Compound; System; Method; Remark; Number of broken back bonds in the cell
β-Si3N4(0001) with 6.0 OH and 6.0 NH per nm², after Br-for-OH exchange at 6.0 per nm²; 1.50 nm² cell; r2SCAN+rVV10; the starting surface has a lower form; 0
diamond(111), with one H on each top C atom, after adsorbing 4.6 H per nm²; 0.88 nm² cell; r2SCAN+rVV10; a rebuilt layer, which a real surface needn't reach; 3
Au(100) surface carrying 5.9 adsorbed iodine atoms per nm², with no termination before adsorption; 1.34 nm² cell; r2SCAN+rVV10; -; 0
SrO-terminated (001) surface of tetragonal SrTiO3, bare before adsorbing 5.0 HBr per nm²; 1.21 nm² cell; r2SCAN+rVV10; a rebuilt layer, which a real surface needn't reach; 12
hydroxyl-terminated bixbyite Y2O3(111) (3.1 bridging OH nm⁻²) with an additional 0.5 HCl nm⁻² adsorbed; 1.94 nm² cell; r2SCAN+rVV10; -; 0
initially bare Cu2O(111) surface at HBr coverage of 7.3 nm⁻²; 1.24 nm² cell; r2SCAN+rVV10; a rebuilt layer, which a real surface needn't reach; 28